Simulation summary

Ge(100) slab with H surface coverage of 1.6 atoms per square nanometre, built from the bare p(2×2) surface with buckled dimers (lateral cell area of 1.28 nm²) was studied in r²SCAN+rVV10 (remark: this method missed its lab check on level shifts), where its shift of the vacuum level from the unmodified surface (against the potential deep in the slab) equals -0.03 eV. hydroxylated rutile SnO2(110), with 4.7 terminal OH and 4.7 bridging OH per nm², after replacing 2.3 OH per nm² by Cl (lateral cell area of 1.29 nm²) was studied in RPBE//r²SCAN+rVV10 (remark: sensitive to the slab's thickness), where its shift of the vacuum level from the unmodified surface (against the potential deep in the slab) equals 0.51 eV. an InP(110) slab with 2.0 HCl per nm² adsorbed on its originally bare surface (lateral cell area of 1.47 nm²) was studied in HSE06//r²SCAN+rVV10 (remark: r2SCAN+rVV10 missed its lab check on level shifts), where its shift of the vacuum level from the unmodified surface (against the potential deep in the slab) equals 0.78 eV. O-substituted β-Si3N4(10-10) (initially bare, 2 N → 3 O per site, 2.3 sites/nm²) (lateral cell area of 1.32 nm²) was studied in rev-vdW-DF2//r²SCAN+rVV10 (remark: a rebuilt layer, which a real surface needn't reach), where its shift of the vacuum level from the unmodified surface (against the potential deep in the slab) equals -0.22 eV. Si(111) with a full top-site H termination (one H per top Si atom) after adsorbing 0.9 HCl per nm² (lateral cell area of 1.15 nm²) was studied in RPBE//r²SCAN+rVV10 (remark: a rebuilt layer, which a real surface needn't reach; r2SCAN+rVV10 missed its lab check on level shifts), where its shift of the vacuum level from the unmodified surface (against the potential deep in the slab) equals 0.31 eV. 4H-SiC(0001), with one H on each top Si atom, after adsorbing 8.1 H per nm² (0.98 nm² cell) was studied in RPBE//r²SCAN+rVV10 (remark: a rebuilt layer, which a real surface needn't reach; on the hexagonally stacked one of this polytype's two terraces; r2SCAN+rVV10 missed its lab check on level shifts), where its shift of the vacuum level from the unmodified surface (against the potential deep in the slab) equals -0.40 eV. Within HSE06//r²SCAN+rVV10, initially clean anatase TiO2(101) after substitution of 0.9 O atoms per nm², each by 2 Br (lateral cell area of 1.16 nm²) is found to have a shift of the vacuum level from the unmodified surface (against the potential deep in the slab) of 0.54 eV. Within r²SCAN+rVV10, initially bare bixbyite In2O3(111), after replacing 5.1 O per nm² by S (lateral cell area of 1.78 nm²) is found to have a shift of the vacuum level from the unmodified surface (against the potential deep in the slab) of 0.81 eV. a rearranged form of amorphous SiO2 with OH, after adsorbing 4.1 HCl per nm² (1.45 nm² cell) was studied in HSE06//r²SCAN+rVV10 (remark: a rebuilt layer, which a real surface needn't reach; one patch of a glass that a learned potential made), where its shift of the vacuum level from the unmodified surface (against the potential deep in the slab) equals 0.54 eV. initially bare AlN(10-10), after adsorbing 13.0 H per nm² (0.93 nm² cell) was studied in r²SCAN+rVV10, where its shift of the vacuum level from the unmodified surface (against the potential deep in the slab) equals 1.13 eV. HBr-adsorbed a-HfO2 (2.5 HBr/nm², initially bare surface) (lateral cell area of 1.20 nm²) was studied in HSE06//r²SCAN+rVV10 (remark: a rebuilt layer, which a real surface needn't reach; one patch of a glass that a learned potential made), where its shift of the vacuum level from the unmodified surface (against the potential deep in the slab) equals 0.06 eV. Within rev-vdW-DF2//r²SCAN+rVV10, a GaN(10-10) slab with 9.1 HF per nm² adsorbed on its originally bare surface (lateral cell area of 0.99 nm²) (remark: a rebuilt layer, which a real surface needn't reach) is found to have a shift of the vacuum level from the unmodified surface (against the potential deep in the slab) of 0.31 eV. rearranged, initially bare β-Ga2O3(010) with 2.9 O/nm² each replaced by 2 Cl (lateral cell area of 1.37 nm²) was studied in RPBE//r²SCAN+rVV10 (remark: a rebuilt layer, which a real surface needn't reach), where its shift of the vacuum level from the unmodified surface (against the potential deep in the slab) equals -0.24 eV. initially bare Si0.5Ge0.5(100), with buckled dimers (p(2×2)), after adsorbing 9.8 F per nm² (lateral cell area of 1.23 nm²) was studied in r²SCAN+rVV10 (remark: a rebuilt layer, which a real surface needn't reach; one random arrangement of the alloy; this method missed its lab check on level shifts), where its shift of the vacuum level from the unmodified surface (against the potential deep in the slab) equals 0.87 eV. the surface of amorphous Al2O3, initially clean, on which O atoms at an areal density of 0.9 nm⁻² have each been replaced with 2 F (lateral cell area of 1.11 nm²) was studied in HSE06//r²SCAN+rVV10 (remark: a rebuilt layer, which a real surface needn't reach; one patch of a glass that a learned potential made; the slab may be too thin), where its shift of the vacuum level from the unmodified surface (against the potential deep in the slab) equals -0.07 eV. w-ZnO(10-10) (wurtzite) following HBr adsorption on the clean surface to θ = 6.0 nm⁻² (lateral cell area of 1.34 nm²) was studied in RPBE//r²SCAN+rVV10 (remark: a rebuilt layer, which a real surface needn't reach), where its shift of the vacuum level from the unmodified surface (against the potential deep in the slab) equals 1.51 eV.